crystal	system	theory	remark	result
α-cristobalite SiO2(101) with 4.9 single silanols per nm²	reaction O-H* + B(OiPr)3 → O-B(OiPr)2* + iPrOH (first ligand exchange), 1.63 nm² cell	r²SCAN+rVV10	this method missed its lab check on barriers	activation barrier (from the adsorbed state) 0.96 eV; transition-state energy (relative to the separated reactants) -0.11 eV; reverse barrier (from the adsorbed products) 1.11 eV; overall barrier (largest rise from any state to a later one, desorption included) 0.96 eV
otherwise Cl-saturated Ge(001)(2×1)	reaction H2O(g) → OH* + H* (dissociative adsorption) at the two atoms of one dimer (bare Ge and bare Ge), 2.56 nm² simulation cell	r²SCAN+rVV10	this method missed its lab check on barriers	activation barrier (from the adsorbed state) 1.13 eV; transition-state energy (relative to the separated reactants) -0.04 eV; reverse barrier 1.39 eV
amorphous La2Si2O7	reaction Si-O + CH3OH → Si-OCH3 + H-O of one molecule with one Si-O bond, at one 1.63 Å bond picked for a low transition state and for a low product, with the attacked Si bonded to 4 O, and the leaving O to 1 Si and 2 La at angles of 100° and 130° to the bond	r²SCAN on r²SCAN+rVV10 geometries	barely checked against measurements; a learned potential made the glass; other bonds change too; probably about 0.2 eV too low, to judge by coupled cluster on molecules; the search is unsure in glasses with a metal; the highest of 2 saddles; includes the molecule's move from another atom, where it may react more easily	activation barrier (from the molecule's lowest state beside the bond) 0.24 eV
a-Si₂N₂O slab carrying 1.7 NH₂, 3.4 OH and 3.4 NH per nm² of surface	etch step (*NH)2(*O)SiF + H2O(g) → (*NH)2SiF(OH) + *OH (H2O breaking the Si-O back bond), initial-state bond distances at the Si site: 1.59 Å to F, 1.64 Å to O, 1.69 and 1.71 Å to N, with the 1.64 Å bond breaking, surface cell of 1.18 nm²	r²SCAN+rVV10	this method missed its lab check on barriers; a lower path may exist; its edge-sharing tetrahedra may be unusually reactive; one patch of a glass that a learned potential made; one site of one small amorphous model; the surface is metastable, as it has a lower form	activation barrier (from the adsorbed state) 1.95 eV; transition-state energy (relative to the separated reactants) 1.37 eV; reverse barrier 1.97 eV
clean Si(111)-2×2 with adatoms	reaction Si3H8(g) → Si3H7* + H* (dissociative adsorption; Si3H7 goes to the Si rest atom and H to the Si adatom) at an adatom and the nearest rest atom (bare Si and bare Si), 1.54 nm² cell	HSE06-D3(BJ)//r²SCAN+rVV10	r2SCAN+rVV10 missed its lab check on barriers; a lower path may exist	activation barrier (from the adsorbed state) 0.64 eV; transition-state energy (relative to the separated reactants) -0.11 eV; reverse barrier 2.51 eV; overall barrier (largest rise from any state to a later one) 0.64 eV
Al(111) clean surface	reaction Me* → CH2* + H* (ligand's decomposition on a metal; following CH4 → Me* + H), 1.10 nm² simulation cell	RPBE//r²SCAN+rVV10	-	activation barrier 1.98 eV; reverse barrier 0.86 eV
bare hexagonal La₂O₃(0001)	etch step *OH + *OH → *O + H2O(g) (H2O forming from OH and a neighbouring OH; once the site has reacted with 2 HF), lateral cell size: 1.20 nm²	rev-vdW-DF2//r²SCAN+rVV10	not checked against measurements; a higher saddle may lie on the way; other bonds change too; the initial surface may have a lower form; the saddle covers only a later part of the step	activation barrier 0.72 eV; overall barrier (largest rise from any state to a later one, desorption included) 1.15 eV
amorphous Si3N4 with 4.3 NH2 and 4.3 NH per nm²	etch step (*N)3Si(NH2) + HCl(g) → (*N)3SiCl + NH3(g) (HCl replacing NH2), at the Si that starts bonded to N at 1.72, N at 1.75, N at 1.77 and N at 1.77 Å, whose 1.72 Å bond breaks, 1.16 nm² cell	rev-vdW-DF2//r²SCAN+rVV10	r2SCAN+rVV10 missed its lab check on barriers; a higher saddle may lie on the way; its edge-sharing tetrahedra may be unusually reactive; one patch of a glass that a learned potential made; one site of one small amorphous model; the saddle covers only a later part of the step; the surface is metastable, as it has a lower form	activation barrier (from the adsorbed state) 1.68 eV; transition-state energy (relative to the separated reactants) 0.38 eV
amorphous GeS2	reaction S-S + H2 → S-H + H-S of one molecule with one S-S bond, at one 2.05 Å bond picked for a low transition state and as typical, with the attacked S bonded to 1 S and 1 Ge, and the leaving S to 1 S and 1 Ge at an angle of 100° to the bond	r²SCAN on r²SCAN+rVV10 geometries	barely checked against measurements; a learned potential made the glass; other bonds change too; probably about 0.2 eV too low, to judge by coupled cluster on molecules	activation barrier (from the molecule's lowest state beside the bond) 1.96 eV
(0001) surface of LaF₃	ligand transfer F* + SOCl2 → Cl* + SOFCl, which hands Cl to a top La atom (originally bonded to 9 F), in-plane supercell area: 1.33 nm2	RPBE//r²SCAN+rVV10	r2SCAN+rVV10 missed its lab check on barriers; a lower path may exist	activation barrier (from the adsorbed state) 1.59 eV; transition-state energy (relative to the separated reactants) 1.72 eV; reverse barrier (from the adsorbed products) 1.42 eV; overall barrier (largest rise from any state to a later one, desorption included) 1.72 eV
Cu(111) clean surface	reaction WCl4* → WCl3* + Cl* (further dissociation; following WCl5 → WCl4* + Cl*; the grafted W is bonded to seven Cu of the surface), 0.88 nm² simulation cell	RPBE//r²SCAN+rVV10	not checked against measurements	activation barrier 0.13 eV; reverse barrier 0.13 eV
Si₀.₅Ge₀.₅(100)-(2×1) slab with every dimer atom bonded to a single F	etch step F2(g) → F (on a further Ge) + F (on the site's own Ge), with none of the surface's bonds parted, though Si-Ge is stretched to 2.9 Å (the first reaction of F2 near the Ge-Si dimer bond of (*Ge)2(*SiF)GeF), in-plane supercell area: 1.22 nm2	r²SCAN+rVV10	this method missed its lab check on barriers; another bond may react more easily; no saddle was found; one random arrangement of the alloy	activation barrier (from the start of the path) 0.00 eV